Simulation summary

formula, system, method, ionization potential (IP) [eV]
Al2O3, "film, in (100) orientation,, ≈12 Å thick, Al → Ga substitution at the outermost Al sites", HSE06@PBE, 8.50